Simulation summary

| Formula | Symmetry | Case | Method | Remark | Result |
|---|---|---|---|---|---|
| single Hf_Al defect 5.8 Å beneath the Al-terminated RuAl(100) surface | - | - | rev-vdW-DF2 | - | height of Hf above the clean surface's top atoms -5.75 Å; displacement of Hf from the lattice site 0.04 Å; distance from Hf to the nearest Ru 2.66 Å; distance from Hf to the nearest Al 3.00 Å; Bader charge of Hf 1.42 e; largest displacement of a host atom 0.11 Å |
| amorphous In-Zn mixed oxide with a molar In-to-Zn ratio of 1:3 | - | O atom (bonded to 2 In and 2 Zn; to 1 In and 3 Zn without the defect; 2.96 Å from the defect) at an O vacancy holding two H (charge 0; as two H on metals; the missing O was bonded to 2 In and 2 Zn; nearest metals Zn at 1.9 Å, Zn at 2.3 Å, In at 2.4 Å, In at 2.6 Å and Zn at 2.7 Å) | DFT (r2SCAN) | not checked against measurements; a learned potential made the glass; includes a lasting rearrangement of the glass; with the core hole its sign may differ | initial-state O 1s binding-energy shift (relative to its element's mean in the defect-free film) -0.39 eV; initial-state O 1s binding-energy shift (relative to the same atom without the defect) 0.14 eV |
| reactant complex of the gas-phase reaction Ru(chd)(CO)2 + Si(NH2)4 → RuH(NHSi(NH2)3)(chd)(CO)2 | - | singlet; second reactant: a molecular model of an amino group; surface modeled: silicon nitride; chd: 1,3-cyclohexadiene | r2SCAN-D4//ωB97X-D3(BJ) | not checked against measurements | enthalpy at 298 K relative to the separated reactants -106.5 kJ/mol |
| aluminum | Fm-3m, No. 225 | substitutional Au (Al site) at the 1/2⟨110⟩ dislocation of edge character, Burgers vector 1/2⟨110⟩, line along ⟨112⟩, glide plane (111), one defect per 9.8 Å of line | DFT-PBEsol | the same calculation in r2SCAN missed its lab check | binding energy to the dislocation (positive if they attract) 0.14 eV |
| CuAu-I ordered GaInAs2 | - | point defect In(As), net spin 1 μB at charge +1 and 0 μB at charge 0 | hybrid DFT (HSE06) | such values missed their lab check | relaxation energy (charge +1, from the geometry of charge 0) 0.19 eV; Huang Rhys factor (charge +1, from the geometry of charge 0) 22; effective phonon energy (charge +1, along the +1/0 configuration coordinate) 8 meV; relaxation energy (charge 0, from the geometry of charge +1) 0.23 eV; Huang Rhys factor (charge 0, from the geometry of charge +1) 25; effective phonon energy (charge 0, along the +1/0 configuration coordinate) 9 meV |
| porous organosilicate glass (SiCOH) with a CH3:Si ratio of 2:3 (Si27C18O45H54 model) | - | reaction Si-O + H2O → Si-OH + H-O of one molecule with one Si-O bond, at one 1.63 Å bond picked as typical, with the attacked Si bonded to 3 O and 1 C, and the leaving O to 2 Si at an angle of 133° to the bond | r2SCAN+rVV10 | this method missed its lab check on reaction energies; the glass is a bond-switching model | free energy of reaction (each gas at 1 bar, 25 °C) 0.52 eV; free energy of reaction (each gas at 1 bar, 400 °C) 1.14 eV; free energy of reaction (each gas at 1 bar, 900 °C) 1.91 eV |
| OH-terminated m-HfO2(-111) (terminal OH: 2.3 nm⁻², bridging OH: 2.3 nm⁻²) | - | C atom (bonded to 2 O and C, and to O of the surface) of intact adsorbed CF3COOH, coverage 0.76 per nm² | HSE06 ΔSCF on r2SCAN+rVV10 geometries | its lab check passed, but had no case like this; at best metastable, as a reacted form is lower; a bond of the surface opens | core-level C 1s binding energy (from the vacuum level of the adsorbate-free surface, calibrated to one measured line) 294.71 eV |
| bilayer 3R-WS2 with stacking sequence AbA-BcB from bottom to top | - | under a vertical pressure of 8 GPa, sites lettered from the bottom, anions in capitals | HSE06-D3(BJ) on r2SCAN+rVV10 geometries | not checked against measurements | electrostatic potential step (vacuum above minus below) -136.0 mV |
| amorphous multicomponent oxide with In, Ga and Zn cations in a mole ratio of 5:1:6 | - | O atom (bonded to 3 In and 1 Zn at 2.08 to 2.35 Å), defect-free, quenched sample 1 | r2SCAN with semicore states | such values missed their lab check; a learned potential made the glass | quadrupole coupling C_Q of ¹⁷O 3.44 MHz |
| amorphous SiOCN with 11 at.% H (Si40O40N18C10H14 model) | - | reaction Si-C + H2 → Si-H + H-C of one molecule with one Si-C bond, mean over 3 typical bonds | rev-vdW-DF2 on r2SCAN+rVV10 geometries | the same calculation in r2SCAN+rVV10 missed its lab check on reaction energies; the glass is a bond-switching model | reaction energy (from the free gas and the empty glass, negative if favourable) 1.20 eV |
| tungsten disilicide | I4/mmm, No. 139 | C11b structure, in compression along [100], other stresses relaxed | DFT (r2SCAN) | - | distance between the Si-Si neighbours that the load stretches most (at 0% compressive strain) 2.576 Å; distance between the Si-Si neighbours that the load stretches most (at 0.8% compressive strain) 2.580 Å; distance between the Si-Si neighbours that the load stretches most (at 2% compressive strain) 2.586 Å; distance between the Si-Si neighbours that the load stretches most (at 4% compressive strain) 2.597 Å; distance between the Si-Si neighbours that the load stretches most (at 6% compressive strain) 2.607 Å; distance between the Si-Si neighbours that the load stretches most (at 8% compressive strain) 2.620 Å |
| Ir(111) with a quarter monolayer of O adsorbed at fcc hollows in a (2×2) pattern | - | C atom (bonded to H and 2 C, and to Ir of the surface; C-C 1.42 to 1.49 Å, C-surface Ir 2.23 Å) of intact adsorbed pyrrole, coverage 0.98 per nm² | r2SCAN ΔSCF on r2SCAN+rVV10 geometries | its lab check passed, but had no case like this; a bond of the surface opens | core-level C 1s binding energy (from the Fermi level, calibrated to one measured line) 284.21 eV |
| a-Al2O3 with a surface OH coverage of 7.2 per nm² | - | reaction [C6H5N]H* + Mo(NMe2)4 → [C6H5N]Mo(NMe2)3* + HNMe2 (Mo(NMe2)4 = tetrakis(dimethylamido)molybdenum) at a full inhibitor layer of aniline (bound by aniline + OH* → C6H6N* + H2O; 4.5 per nm²), 1.11 nm² cell | rev-vdW-DF2//r2SCAN+rVV10 | not checked against measurements; from a constrained structure, not a true saddle; one patch of a glass that a learned potential made; the slab has a lower form | transition-state energy (relative to the separated reactants) 5.54 eV; activation barrier (from the adsorbed state) 6.12 eV |
| electron-impact ion-pair formation from gas-phase ZrFCl giving ZrF⁺ and Cl⁻ | - | - | CCSD(T)//ωB97X-D3(BJ) | not checked against measurements | thermochemical threshold energy at 0 K 8.38 eV |
| clean (10-10)-oriented AlN surface | - | surface Al atom (bonded to 3 N, and to Cl of the adsorbate; level with the adsorbate-free surface's top heavy atom) beside reacted SiH2Cl2 (split into ClH2Si (on Al and N) and Cl (on Al)), coverage 1.08 per nm² | r2SCAN on r2SCAN+rVV10 geometries | other products may be lower | Bader charge of Al (ground state) 2.41 e; Bader charge of Al (with the core hole, counting its charge) 2.67 e |
| the gas-phase reaction CH3NHCH2CH2N(CH3)CH3 → CH3N(CH2)CH3 + CH3NHCH2 | - | - | RPBE//PBE0-D3(BJ) | not checked against measurements | reaction enthalpy at 298 K 235.7 kJ/mol |